r2SCAN+rVV10 run on Bi2HfO4S [P21/c] (remark: or more) finished: effective electron mass mn* in the direction of largest mass = 50 m_e, highest hole effective mass in any crystal direction = 50 m_e
a calculation of effective masses (r2SCAN on HSE06's structure, without spin-orbit coupling) run on Ti3SnO8 [P-4m2] (remark: or more) finished: effective electron mass mn* in the direction of largest mass = 50 m_e
a calculation of effective masses (r2SCAN on HSE06's structure, without spin-orbit coupling) run on Ti3GeO8 [P-4m2] (remark: or more) finished: effective electron mass mn* in the direction of largest mass = 50 m_e